crystal, space group, case, theory, E_form [eV]
CoNiSi4, P4/mmm, "neutral Si antisite on the Co site (SiCo), under -1% of biaxial strain in the (001) plane, 24-atom cell, from the pure elements", SevenNet-0 (machine-learned potential), 2.84
τ-Ni23B6, -, "neutral vacant B site (VB), 29-atom cell, B-rich", PET-OMat-S (machine-learned potential), 1.72